Compound & Space group & System & Theory & Remark & Result \\
\hline
baddeleyite-type hafnium(IV) oxide & - & (La$_{Hf}$–F$_{i}$) defect complex & PBE0 & the host may rearrange around La_Hf–F_i(0); the host may rearrange around F_i(0); F_i can rearrange into a lower defect & pair binding energy for (La$_{Hf}$-F$_{i}$)$^{0}$ from La$_{Hf}^{0}$ + F$_{i}^{0}$ (> 0 is attractive) 2.40 eV \\
monoclinic zirconium(IV) oxide & - & (La$_{Zr}$–Ta$_{Zr}$) defect complex & HSE06 & - & pair binding energy for (La$_{Zr}$-Ta$_{Zr}$)$^{+}$ from La$_{Zr}^{0}$ + Ta$_{Zr}^{+}$ (> 0 is attractive) 0.13 eV; pair binding energy for (La$_{Zr}$-Ta$_{Zr}$)$^{0}$ from La$_{Zr}^{-}$ + Ta$_{Zr}^{+}$ (> 0 is attractive) 0.29 eV; pair binding energy for (La$_{Zr}$-Ta$_{Zr}$)$^{-}$ from La$_{Zr}^{-}$ + Ta$_{Zr}^{0}$ (> 0 is attractive) 0.13 eV \\
alpha-quartz SiO2 & P3221 & C on Si's site next to interstitial Na & HSE06 & the host may rearrange around C_Si–Na_i(-1); C_Si–Na_i can rearrange into a lower defect; the host may rearrange around Na_i(-1) & pair binding energy for (C$_{Si}$-Na$_{i}$)$^{-}$ from C$_{Si}^{0}$ + Na$_{i}^{-}$ (> 0 is attractive) 1.95 eV \\